First-principles data

compound & space group & system & theory & K0 [GPa] & experimental value \\
\hline
tetragonal ZrInN2 (zirconium indium nitride) & P4/mmm & 1 + 1 superlattice & MACE-MPA-0 (machine-learned potential) & 174 & - \\
cubic Pb4TeSe3 & Pm-3m & - & DFT (LDA) & 58 & - \\
tetragonal intermetallic NbCoCuAl & P4mm & - & DFT-PBEsol & 181 & - \\
wurtzite SiC & - & -1.6% biaxial strain in the (11-20) plane & DFT-PBEsol & 246 & unstrained SiC (phase not stated): bulk modulus 224 GPa \\